At the r2SCAN level, a titanium–vacancy defect pair (Ti_{Ga}–V_{Ga}) in β-gallium oxide (C2/m, no. 12) (remark: v_Ga can rearrange into a lower defect) shows an Eb for (Ti_{Ga}–V_{Ga})⁺ from Ti_{Ga}⁺ + V_{Ga}⁰ (positive if bound) of 0.30 eV, an Eb for (Ti_{Ga}–V_{Ga})⁰ from Ti_{Ga}⁺ + V_{Ga}⁻ (positive if bound) of 0.83 eV and an Eb for (Ti_{Ga}–V_{Ga})²⁻ from Ti_{Ga}⁺ + V_{Ga}³⁻ (positive if bound) of 1.64 eV. At the r2SCAN level, the (001) surface plane of Fe5C2 (C2/c, no. 15) (FeC-terminated, with Fe beneath) shows an on-site magnetic moment μ of the outermost Fe atoms of 2.83 μB. At the HSE06 level, the (100) surface plane of zinc tantalate (ZnTa2O6) (Imm2, no. 44) (terminated by 2 O, with ZnTa2O2 beneath, from the bulk band edges) shows an E_vac − E_VBM of 8.05 eV. At the HSE06 level, a tungsten–vacancy defect pair (W_{Hf}–V_{Zr}) in HZO (HfZrO4) (Pc, no. 7) (atomically ordered alloy) (remark: a level of W_Hf–v_Zr may be missing) shows a M_tot (q = 0) of 0 μB, a M_tot (q = -2) of 0 μB, a M_tot (q = -3) of 1 μB and a M_tot (q = -4) of 2 μB. At the r2SCAN+rVV10 level, NiVTe5 (Cmcm, no. 63) shows an E_exf of 25.6 meV/Å^2, an E_exf of 100 meV/atom, a monolayer density of states at the Fermi level of 0.28 per eV per atom, a monolayer work function of 4.82 eV and a layer height h from lowest to highest nucleus of 4.34 angstrom. At the r2SCAN level, an isolated Mo impurity in TbRhZn (Pnma, no. 62) (remark: it replaces Zn; with a chemical potential of -0.47 eV for the replaced atom) shows an E_sol relative to the pure solute element of 1.34 eV. At the r2SCAN level, Sr2InTaO6 (C2/m, no. 12) shows an energy above the hull (EAH) of 0.0 meV/atom, an atomisation energy per atom of 6.07 eV/atom, a ρ of 7.00 g/cc and a formation enthalpy with spin-orbit coupling of -2.971 eV/atom. At the r2SCAN with HSE06 band edges level, a magnesium monovacancy in Mg2Si2AsP3 (C2, no. 5) (in the growth limit that most favours this defect) shows a charge-state -1 formation energy (EF at the VB maximum) of 3.44 eV and a charge-state -2 formation energy (EF at the VB maximum) of 4.41 eV. According to r2SCAN+rVV10, anti-Ruddlesden–Popper Ba4As2O (I4/mmm, no. 139) has a volume per atom of 32.5 Å³ per atom. According to r2SCAN+rVV10, a random substitutional alloy of InxGa1−xAs (x = 0.889) (F-43m, no. 216) has a ΔEf of -0.36 eV/atom. At the r2SCAN level, the (010) surface plane of NaPr2IrO6 (P2_1/c, no. 14) (O-terminated, with O beneath) shows an out-of-plane displacement of outer oxygen atoms (positive away from the slab centre) of -0.17 angstrom. According to CCSD(T) embedded in RPA+, interstitial tantalum diffusion in boron arsenide (BAs) (zinc-blende, q=+1) (remark: HSE06's own value at that k-point differs by 0.32 eV from that with the cell's usual sampling, so the defect's levels disperse or its state differs; The region's orbitals weren't clearly set apart from the rest in both structures, so the two regions may not be alike; The program warned of embedding_orbital_count_uncertain; this method missed its lab check) has a migration energy Em for 3D transport of 2.94 eV.